First-principles data

When an O atom (neighbours Ga at 1.93 Å (which has 4 O), Ga at 1.94 Å (4 O), In at 2.33 Å (5 O), In at 2.41 Å (5 O); 2.8 Å from the defect) at an O vacancy (charge +2; the missing O was bonded to 3 Ga; nearest metals Ga at 1.7 Å, Ga at 2.3 Å, Ga at 2.3 Å, Ga at 3.4 Å and Ga at 3.6 Å) in amorphous In-Ga-Zn oxide (In:Ga:Zn = 1:4:1) is calculated with LAK with a full core hole on r2SCAN geometries (remark: such values missed their lab check; a learned potential made the glass), the shift of the onset of the O K-edge absorption (relative to the same atom without the defect) is -0.45 eV and the shift of the centroid of the O K-edge absorption (relative to the same atom without the defect) is -0.46 eV.
We ran r2SCAN with half a core hole on an O atom (of a hydroxyl; neighbours In at 2.14 Å (which has 6 O), In at 2.31 Å (6 O), In at 2.46 Å (6 O); H at 0.977 Å; 0.98 Å from the defect) at interstitial H (charge +1; as a hydroxyl; nearest metals In at 2.6 Å, In at 2.7 Å, In at 2.8 Å, Ga at 2.8 Å and In at 2.9 Å) in amorphous InGaZnO_x (In/Ga/Zn molar ratio 3/1/2) (remark: such values missed their lab check; a learned potential made the glass) and found that its shift of the onset of the O K-edge absorption (relative to the same atom without the defect) is 2.19 eV and its shift of the centroid of the O K-edge absorption (relative to the same atom without the defect) is 1.55 eV.
When an O atom (neighbours Ga at 1.83 Å (which has 4 O), Ga at 1.86 Å (4 O), In at 2.27 Å (5 O); 3.31 Å from the defect) at an O vacancy (charge 0; the missing O was bonded to 3 Ga; nearest metals Ga at 1.7 Å, Ga at 2.2 Å, Ga at 2.2 Å, Ga at 3.4 Å and Ga at 3.5 Å) in amorphous indium-gallium oxide (1:5 In:Ga) is calculated with r2SCAN with a full core hole (remark: such values missed their lab check; a learned potential made the glass; includes a lasting rearrangement of the glass), the shift of the onset of the O K-edge absorption (relative to the same atom without the defect) is -0.49 eV and the shift of the centroid of the O K-edge absorption (relative to the same atom without the defect) is -0.46 eV.
We ran LAK with a full core hole on r2SCAN geometries on an O atom (neighbours Ga at 1.95 Å (which has 4 O), Ga at 1.95 Å (4 O), Ga at 1.97 Å (3 O), Zn at 2.20 Å (4 O); 2.59 Å from the defect) at an O vacancy (charge 0; the missing O was bonded to 2 Ga and 2 Zn; nearest metals Ga at 1.6 Å, Ga at 1.7 Å, Zn at 2.6 Å, Zn at 2.8 Å and Zn at 3.3 Å) in amorphous gallium-zinc oxide (1:2 Ga:Zn) (remark: such values missed their lab check; a learned potential made the glass; includes a lasting rearrangement of the glass) and found that its shift of the onset of the O K-edge absorption (relative to the same atom without the defect) is 0.08 eV and its shift of the centroid of the O K-edge absorption (relative to the same atom without the defect) is -0.36 eV.
When an O atom (neighbours Ga at 1.83 Å (which has 4 O), Zn at 2.02 Å (4 O), In at 2.09 Å (5 O); 2.58 Å from the defect) at an O vacancy (charge +2; the missing O was bonded to 2 In, 1 Ga and 1 Zn; nearest metals Zn at 2.2 Å, Ga at 2.3 Å, In at 2.5 Å, In at 2.5 Å and Ga at 3.2 Å) in amorphous In-Ga-Zn oxide (In:Ga:Zn = 4:1:1) is calculated with r2SCAN with a full core hole (remark: such values missed their lab check; a learned potential made the glass; includes a lasting rearrangement of the glass), the shift of the onset of the O K-edge absorption (relative to the same atom without the defect) is -0.34 eV and the shift of the centroid of the O K-edge absorption (relative to the same atom without the defect) is -0.04 eV.
We ran r2SCAN with half a core hole on an O atom (neighbours Ga at 1.86 Å (which has 3 O), In at 2.12 Å (5 O), In at 2.19 Å (5 O); 3.13 Å from the defect) at an O vacancy (charge 0; the missing O was bonded to 1 In, 1 Ga and 2 Zn; nearest metals Ga at 1.5 Å, In at 1.9 Å, Zn at 2.4 Å, Zn at 2.5 Å and Zn at 3.6 Å) in a-InGaZnO4 at a low density of 5.24 g/cm³ (remark: such values missed their lab check; a learned potential made the glass) and found that its shift of the onset of the O K-edge absorption (relative to the same atom without the defect) is -0.66 eV and its shift of the centroid of the O K-edge absorption (relative to the same atom without the defect) is -0.17 eV.
When an O atom (neighbours Ga at 1.83 Å (which has 4 O), Ga at 1.94 Å (5 O), Ga at 2.09 Å (5 O); 1.63 Å from the defect) at an O vacancy (charge +2; the missing O was bonded to 3 Ga; nearest metals Ga at 1.9 Å, Ga at 1.9 Å, Ga at 2.0 Å, Ga at 3.1 Å and Ga at 3.2 Å) in Ga2O3 in the amorphous phase is calculated with LAK with a full core hole on r2SCAN geometries (remark: such values missed their lab check; a learned potential made the glass), the shift of the onset of the O K-edge absorption (relative to the same atom without the defect) is -0.13 eV and the shift of the centroid of the O K-edge absorption (relative to the same atom without the defect) is -0.16 eV.
When an O atom (neighbours Ga at 1.88 Å (which has 5 O), Zn at 2.02 Å (5 O), In at 2.21 Å (6 O), In at 2.38 Å (4 O); 3.44 Å from the defect) at an O vacancy (charge 0; the missing O was bonded to 1 In, 1 Ga and 2 Zn; nearest metals Zn at 1.7 Å, In at 1.7 Å, Ga at 2.0 Å, Zn at 2.4 Å and Zn at 3.5 Å) in amorphous InGaZnO_x (In/Ga/Zn molar ratio 2/1/3) is calculated with LAK with a full core hole on r2SCAN geometries (remark: such values missed their lab check; a learned potential made the glass; it may ionize in a larger cell; includes a lasting rearrangement of the glass), the shift of the onset of the O K-edge absorption (relative to the same atom without the defect) is -0.48 eV and the shift of the centroid of the O K-edge absorption (relative to the same atom without the defect) is -0.05 eV.
When an O atom (neighbours Ga at 1.88 Å (which has 5 O), In at 2.16 Å (5 O), In at 2.20 Å (5 O), Ga at 2.20 Å (5 O); 1.39 Å from the defect) at an O vacancy (charge 0; the missing O was bonded to 2 In and 2 Ga; nearest metals In at 1.8 Å, Ga at 2.1 Å, Ga at 2.1 Å, In at 2.6 Å and Ga at 3.3 Å) in amorphous indium-gallium oxide (1:2 In:Ga) is calculated with r2SCAN with a full core hole (remark: such values missed their lab check; a learned potential made the glass), the shift of the onset of the O K-edge absorption (relative to the same atom without the defect) is 0.63 eV and the shift of the centroid of the O K-edge absorption (relative to the same atom without the defect) is -0.33 eV.
When the O atom (of those within 4 Å) whose 1s level changes most at an O vacancy (charge +2) in amorphous InGaZnO_x (In/Ga/Zn molar ratio 2/1/1) is calculated with r2SCAN with a full core hole (remark: such values missed their lab check; a learned potential made the glass; some sites aren't minima in HSE06; some sites include a lasting rearrangement of the glass), the shift of the onset of the O K-edge absorption (relative to the same atom without the defect, mean over the 3 sites where it's bonded to 2 In and 2 Zn) is -0.27 eV, the shift of the onset of the O K-edge absorption (relative to the same atom without the defect, mean over the 3 sites where it's bonded to 3 In and 1 Ga) is -0.13 eV, the shift of the onset of the O K-edge absorption (relative to the same atom without the defect, mean over the 6 sites where it's bonded to 1 In, 1 Ga and 1 Zn) is -0.06 eV, the shift of the centroid of the O K-edge absorption (relative to the same atom without the defect, mean over 34 sites) is -0.08 eV, the shift of the centroid of the O K-edge absorption (relative to the same atom without the defect, lowest of 34 sites) is -0.51 eV and the shift of the centroid of the O K-edge absorption (relative to the same atom without the defect, highest of 34 sites) is 0.57 eV.
We ran r2SCAN with half a core hole on an O atom (neighbours In at 2.08 Å (which has 6 O), In at 2.10 Å (5 O), In at 2.14 Å (5 O); 2.88 Å from the defect) at an O vacancy (charge 0; the missing O was bonded to 3 In; nearest metals In at 1.6 Å, In at 2.0 Å, In at 2.3 Å, In at 3.6 Å and In at 3.6 Å) in amorphous In-Zn oxide (In:Zn = 2:1) (remark: such values missed their lab check; a learned potential made the glass; it may ionize in a larger cell) and found that its shift of the onset of the O K-edge absorption (relative to the same atom without the defect) is -0.26 eV and its shift of the centroid of the O K-edge absorption (relative to the same atom without the defect) is -0.17 eV.
When an O atom (of a hydroxyl; neighbours Ga at 2.10 Å (which has 6 O), In at 2.29 Å (6 O), Zn at 2.32 Å (5 O); H at 0.989 Å; 0.99 Å from the defect) at interstitial H (charge +1; as a hydroxyl; nearest metals Ga at 2.5 Å, Zn at 2.6 Å, Zn at 2.8 Å, In at 2.9 Å and In at 2.9 Å) in amorphous InGaZnO_x (In/Ga/Zn molar ratio 2/3/1) is calculated with LAK with a full core hole on r2SCAN geometries (remark: such values missed their lab check; a learned potential made the glass), the shift of the onset of the O K-edge absorption (relative to the same atom without the defect) is 2.02 eV and the shift of the centroid of the O K-edge absorption (relative to the same atom without the defect) is 0.55 eV.
When an O atom (neighbours Ga at 1.90 Å (which has 4 O), In at 2.28 Å (5 O), In at 2.34 Å (6 O), In at 2.35 Å (5 O); 2.48 Å from the defect) at an O vacancy (charge 0; the missing O was bonded to 4 In; nearest metals In at 1.7 Å, In at 2.1 Å, In at 2.1 Å, In at 2.3 Å and Ga at 3.3 Å) in amorphous InGaZnO_x (In/Ga/Zn molar ratio 3/2/1) is calculated with r2SCAN with half a core hole (remark: such values missed their lab check; a learned potential made the glass), the shift of the onset of the O K-edge absorption (relative to the same atom without the defect) is -0.60 eV and the shift of the centroid of the O K-edge absorption (relative to the same atom without the defect) is -0.27 eV.
When an O atom (neighbours Zn at 2.02 Å (which has 5 O), In at 2.17 Å (5 O), In at 2.18 Å (5 O), Zn at 2.29 Å (4 O); 2.66 Å from the defect) at an O vacancy (charge 0; the missing O was bonded to 2 In and 2 Zn; nearest metals In at 1.7 Å, In at 2.0 Å, Zn at 2.1 Å, Zn at 2.5 Å and In at 3.6 Å) in amorphous indium-zinc oxide (1:1 In:Zn) is calculated with r2SCAN with half a core hole (remark: such values missed their lab check; a learned potential made the glass), the shift of the onset of the O K-edge absorption (relative to the same atom without the defect) is -0.16 eV and the shift of the centroid of the O K-edge absorption (relative to the same atom without the defect) is -0.31 eV.
When an O atom (neighbours Zn at 1.97 Å (which has 4 O), Zn at 1.98 Å (5 O), Zn at 2.07 Å (4 O), In at 2.16 Å (5 O); 2.86 Å from the defect) at an O vacancy (charge +2; the missing O was bonded to 2 In and 2 Zn; nearest metals In at 1.8 Å, Zn at 2.2 Å, Zn at 2.5 Å, In at 2.9 Å and Zn at 3.2 Å) in amorphous In-Zn oxide (In:Zn = 1:5) is calculated with r2SCAN with a full core hole (remark: such values missed their lab check; a learned potential made the glass), the shift of the onset of the O K-edge absorption (relative to the same atom without the defect) is -1.79 eV and the shift of the centroid of the O K-edge absorption (relative to the same atom without the defect) is -0.01 eV.
We ran LAK with a full core hole on r2SCAN geometries on an O atom (of a hydroxyl; neighbours Ga at 1.89 Å (which has 4 O), Zn at 2.02 Å (4 O), Zn at 2.20 Å (5 O); H at 1.007 Å; 1.01 Å from the defect) at interstitial H (charge +1; as a hydroxyl; nearest metals Ga at 2.4 Å, Zn at 2.5 Å, Zn at 2.5 Å, Ga at 2.6 Å and Ga at 2.8 Å) in amorphous Ga-Zn oxide (Ga:Zn = 5:1) (remark: such values missed their lab check; a learned potential made the glass) and found that its shift of the onset of the O K-edge absorption (relative to the same atom without the defect) is 2.10 eV and its shift of the centroid of the O K-edge absorption (relative to the same atom without the defect) is 1.03 eV.